{"compound": "Ge1 Sn5", "space_group": "Cm", "system": "+3.6% equibiaxial strain in (010)", "method": "GFN1-xTB (tight binding)", "elastic strain energy [meV/atom]": 16.04, "mean in-plane stress (negative in compression) [GPa]": 2.152}
{"compound": "S2 V1", "system": "ultrathin sheet, uniaxially strained in-plane by +3%, normal to a shortest lattice vector", "method": "DFT (LDA)", "remark": "doubtful", "elastic strain energy [meV/atom]": 7.448}
{"compound": "BaSrTi2O6", "space_group": "P4/mmm", "system": "-1.2% biaxial strain in the (100) plane", "method": "CHGNet 0.3.0 (machine-learned potential)", "elastic strain energy [meV/atom]": 3.336, "mean in-plane stress (negative in compression) [GPa]": -3.529}
{"compound": "ordered W0.25Mo0.75Si2", "space_group": "C2/m", "system": "+1.6% biaxial strain in (001), no Poisson relaxation", "method": "SevenNet-l3i5 (machine-learned potential)", "elastic strain energy [meV/atom]": 9.773, "mean in-plane stress (negative in compression) [GPa]": 6.928}
{"compound": "Ga2SbAs", "space_group": "Pmm2", "system": "-1% biaxial strain in the (001) plane", "method": "MACE-MPA-0 (machine-learned potential)", "elastic strain energy [meV/atom]": 1.140, "mean in-plane stress (negative in compression) [GPa]": -0.696}
{"compound": "Co1 P1 Re1", "space_group": "Pnma", "system": "applied [010]–[100] shear of +3.38%", "method": "CHGNet 0.3.0 (machine-learned potential)", "remark": "doubtful: it relaxed to a cell whose proportions differ from the given one's by over 8%", "elastic strain energy [meV/atom]": 0.063, "shear component of the stress tensor [GPa]": 0.022}
{"compound": "Ba2ZrTiO6", "space_group": "Fm-3m", "system": "+1.6% biaxial strain in the (110) plane", "method": "LDA+U+SOC", "elastic strain energy [meV/atom]": 7.475, "mean in-plane stress (negative in compression) [GPa]": 5.500}
{"compound": "Ga3 In1 Se3 Te1", "space_group": "P3m1", "system": "+2% equibiaxial strain in (0001)", "method": "PBE+D3(BJ)", "elastic strain energy [meV/atom]": 5.454, "mean in-plane stress (negative in compression) [GPa]": 1.556}
{"compound": "Au1 Co2 Fe1 Ni4", "space_group": "Pmm2", "system": "+2% equibiaxial strain in (100)", "method": "MACE-MPA-0 (machine-learned potential)", "elastic strain energy [meV/atom]": 6.298, "mean in-plane stress (negative in compression) [GPa]": 3.894}
{"compound": "Mo1 S2 Te2 W1", "space_group": "P-6m2", "system": "applied [11-20]–[1-100] shear of +5.4%", "method": "rev-vdW-DF2", "elastic strain energy [meV/atom]": 10.36, "shear component of the stress tensor [GPa]": 3.356}
{"compound": "Ag5 Cu1 In2", "space_group": "Pmm2", "system": "uniaxially strained by +3% along [010], zero transverse strain", "method": "PET-OMAD-S (machine-learned potential)", "elastic strain energy [meV/atom]": 5.251, "uniaxial stress (tension positive) [GPa]": 3.197}
{"compound": "wurtzite AlN", "space_group": "P63mc", "system": "-1.5% biaxial strain in the (0001) plane, other dimensions held", "method": "DFT-PBE", "elastic strain energy [meV/atom]": 7.933, "mean in-plane stress (negative in compression) [GPa]": -8.055}
{"compound": "In1 Se1", "system": "ultrathin sheet, uniaxially strained in-plane by +1.2%, normal to a shortest lattice vector", "method": "PET-OMAD-S (machine-learned potential)", "elastic strain energy [meV/atom]": 0.722, "uniaxial membrane stress (negative in compression) [N/m]": 0.543}
{"compound": "Mg5ZnS6", "space_group": "C2/m", "system": "-1% uniaxial strain along [100]", "method": "WC", "elastic strain energy [meV/atom]": 0.709, "uniaxial stress (tension positive) [GPa]": -1.306}
{"compound": "bromargyrite (AgBr)", "system": "-1% equibiaxial strain in (111)", "method": "GFN1-xTB (tight binding)", "elastic strain energy [meV/atom]": 0.424, "mean in-plane stress (negative in compression) [GPa]": -0.259}
{"compound": "Al1 Ga1 Mg1 O4", "space_group": "R3m", "system": "+2.4% equibiaxial strain in (11-20)", "method": "PET-MAD-S 1.6 (machine-learned potential)", "elastic strain energy [meV/atom]": 9.053, "mean in-plane stress (negative in compression) [GPa]": 5.744}
{"compound": "C2 Hf1 Si1 V2", "space_group": "P3m1", "system": "-3.6% equibiaxial strain in (0001)", "method": "PET-OMat-S (machine-learned potential)", "elastic strain energy [meV/atom]": 29.43, "mean in-plane stress (negative in compression) [GPa]": -11.30}
{"compound": "In2 Ni3 S2", "space_group": "R-3m", "system": "uniaxial strain ∥ [0001]: +1.5%", "method": "PET-MAD-S 1.6 (machine-learned potential)", "elastic strain energy [meV/atom]": 1.348, "uniaxial stress (tension positive) [GPa]": 1.778}
{"compound": "O6 Ti1 Y3", "space_group": "P-62m", "system": "-1% equibiaxial strain in (0001)", "method": "MACE-MPA-0 (machine-learned potential)", "elastic strain energy [meV/atom]": 1.536, "mean in-plane stress (negative in compression) [GPa]": -1.417}
{"compound": "NbW2MoSe8", "space_group": "Pmm2", "system": "-0.75% biaxial strain in the (010) plane", "method": "PBE+D3(BJ)", "elastic strain energy [meV/atom]": 1.678, "mean in-plane stress (negative in compression) [GPa]": -1.707}
{"compound": "NiTi", "space_group": "P21/m", "system": "-4.5% biaxial strain in the (010) plane, other dimensions held", "method": "PET-MAD-S 1.6 (machine-learned potential)", "elastic strain energy [meV/atom]": 58.14, "mean in-plane stress (negative in compression) [GPa]": -16.71}
{"compound": "Mg1 S1 Se1 Zn1", "space_group": "P3m1", "system": "+2.4% equibiaxial strain in (0001)", "method": "MACE-MPA-0 (machine-learned potential)", "elastic strain energy [meV/atom]": 8.530, "mean in-plane stress (negative in compression) [GPa]": 2.360}
{"compound": "ordered W0.25Mo0.75Te2", "space_group": "P-6m2", "system": "uniaxial strain ∥ [0001]: +1%", "method": "rev-vdW-DF2", "elastic strain energy [meV/atom]": 0.251, "uniaxial stress (tension positive) [GPa]": 0.405}
{"compound": "ZrTi2N3", "space_group": "Immm", "system": "+1% biaxial strain in the (001) plane", "method": "PET-OMAD-S (machine-learned potential)", "elastic strain energy [meV/atom]": 3.022, "mean in-plane stress (negative in compression) [GPa]": 4.643}